DFT results

r²SCAN predicts that Sc12Ni6In (space group Im-3) has a site moments (Sc) of 0.06 μB and a site moments (Ni) of 0.07 μB.
r²SCAN+U gives Co3PaO6 (space group P-1, no. 2) a site moments (Pa) of 0.06 μB.
r²SCAN+rVV10 predicts that Na2EuZnSb2 (space group Pmc21, no. 26) has a site moments (Eu) of 6.86 μB.
r²SCAN+U predicts that Na3Cr2MoO6 (space group C2/m, no. 12) has a site moments (Cr) of 2.45 μB and a site moments (Mo) of -1.71 μB.
r²SCAN+rVV10 predicts that K2YNpSe4 (space group P2/m, no. 10) has a site moments (Np) of 3.73 μB.
r²SCAN+U gives PbMn(SeO4)2 (space group R32) a site moments (Mn) of 4.31 μB.
r²SCAN+rVV10 gives C12H16FeN2O8 (space group P-1, no. 2) a site moments (Fe) of 3.59 μB.
r²SCAN gives Ti3Fe2In (space group P4/mmm, no. 123) a site moments (Fe) of 1.97 μB and a site moments (In) of 0.04 μB.